DFT results

tetragonal Ba2MgS2I2 (I4/mmm) by BLYP+D3(BJ) -> C13 17.67 GPa, C33 61.52 GPa, C44 13.27 GPa, VRH Poisson's ratio 0.267, longitudinal wave speed cL in a polycrystal 3.732 km/s, shear sound speed (polycrystalline) 2.103 km/s
CsYHgF6 (P312), +2% uniaxial strain along [0001], other dimensions held by DFT (PBEsol) -> elastic strain energy 0.532 meV per atom, axial stress under uniaxial loading (tensile positive) 0.379 GPa